First-principles data

r²SCAN+D4 predicts that TaI₂Cl₂ (space group No. 71) has a net magnetization of 0.00 Bohr magnetons per atom.
r2SCAN meta-GGA gives La₂MgZrO₆ (space group No. 12) a net magnetization of 0.00 Bohr magnetons per atom.
HSE06 hybrid DFT gives Zn₂SiO₄ (space group No. 121) a net magnetization of 0.00 Bohr magnetons per atom.
r2SCAN meta-GGA predicts that B4P4N4Se3 (space group P3) has a net magnetization of 0.00 Bohr magnetons per atom.
r²SCAN+rVV10 gives Ir₂Te₂BrCl (space group No. 25) a net magnetization of 0.00 Bohr magnetons per atom.
r²SCAN+rVV10 gives MnZn₂P₂ (space group No. 164) a net magnetization of 0.00 Bohr magnetons per atom.
r2SCAN meta-GGA predicts that TlPaO₄ (space group No. 88) has a net magnetization of 0.00 Bohr magnetons per atom.
r²SCAN+rVV10 gives Na₂PdCl₄ (space group No. 123) a net magnetization of 0.00 Bohr magnetons per atom.
r²SCAN+rVV10 gives LiTl₂TaTe₄ (space group No. 121) a net magnetization of 0.00 Bohr magnetons per atom.
r²SCAN+rVV10 predicts that Bi4Au2O9 (space group P-421c) has a net magnetization of 0.00 Bohr magnetons per atom.
r2SCAN meta-GGA gives Mg₄Pt₅ZnGe₅ (space group No. 119) a net magnetization of 0.00 Bohr magnetons per atom.
r²SCAN+rVV10 predicts that SrPbI (space group No. 129) has a net magnetization of 0.00 Bohr magnetons per atom.
r2SCAN meta-GGA predicts that Sb₂S₃ (space group No. 166) has a net magnetization of 0.00 Bohr magnetons per atom.
r2SCAN meta-GGA predicts that HfSeS (space group P21/m) has a net magnetization of 0.00 Bohr magnetons per atom.
r2SCAN meta-GGA predicts that LiPdH3 (space group Pm-3m) has a net magnetization of 0.00 Bohr magnetons per atom.
r2SCAN meta-GGA predicts that BaH(BH₄) (space group No. 186) has a net magnetization of 0.00 Bohr magnetons per atom.
DFT (PBE) predicts that CaLaTl₂ (space group No. 225) has a net magnetization of 0.00 Bohr magnetons per atom.
r2SCAN meta-GGA gives Hg₂Cd (space group No. 139) a net magnetization of 0.00 Bohr magnetons per atom.
r²SCAN+rVV10 gives smirnite (Bi₂O₂(TeO₃)) a net magnetization of 0.00 Bohr magnetons per atom.
r2SCAN meta-GGA gives SrPdN (space group No. 131) a net magnetization of 0.00 Bohr magnetons per atom.
HSE06 hybrid DFT predicts that Zn3SeS2 (space group Pmn21) has a net magnetization of 0.00 Bohr magnetons per atom.
r²SCAN+rVV10 gives rock-salt SnSe (space group No. 225) a net magnetization of 0.00 Bohr magnetons per atom.
r2SCAN meta-GGA gives Cd4N2Te (space group R3) a net magnetization of 0.00 Bohr magnetons per atom.
r²SCAN+rVV10 predicts that ZnGa₄ (space group No. 123) has a net magnetization of 0.00 Bohr magnetons per atom.
r²SCAN+rVV10 gives LiVRhGa (space group No. 216) a net magnetization of 0.00 Bohr magnetons per atom.
r2SCAN meta-GGA predicts that Nd2UO6 (space group Immm) (remark: 4f moments left out) has a net magnetization of 0.00 Bohr magnetons per atom.
r2SCAN meta-GGA gives CaAu (space group No. 221) a net magnetization of 0.00 Bohr magnetons per atom.
r²SCAN+rVV10 predicts that ScAgCdP₂ (space group No. 156) has a net magnetization of 0.00 Bohr magnetons per atom.
r2SCAN meta-GGA gives La₂MgTl (space group No. 225) a net magnetization of 0.00 Bohr magnetons per atom.
HSE06 hybrid DFT gives KClF₂ (space group No. 166) a net magnetization of 0.00 Bohr magnetons per atom.
r²SCAN+rVV10 predicts that KGeBr₃ (space group No. 33) has a net magnetization of 0.00 Bohr magnetons per atom.
r2SCAN meta-GGA gives Nb₅V₄S (space group No. 38) a net magnetization of 0.00 Bohr magnetons per atom.